Simulation summary

formula	system	theory	remark	log10 uptake rate on W(110) minus log10 uptake rate on SiO2 at 150 °C	log10 uptake rate on W(110) minus log10 uptake rate on SiO2 at 250 °C	log10 uptake rate on W(110) minus log10 uptake rate on SiO2 at 350 °C
clean tungsten (110) versus OH-terminated amorphous SiO2 (4.1 OH/nm²)	initial uptake of tetraisopropoxohafnium after the inhibitor aniline (100 Pa; a layer with a one-molecule gap in each cell wherever it stays), under 10 Pa of precursor	transition-state theory on rev-vdW-DF2//r2SCAN+rVV10 (no better than guessing on published processes)	this method missed its lab check on sticking probabilities; first steps on ideal surfaces, not a film's selectivity; one patch of a glass that a learned potential made; the slab has a lower form; this approach missed its lab check on selectivity; uptake on W(110) may be too high	0.0	0.0	0.2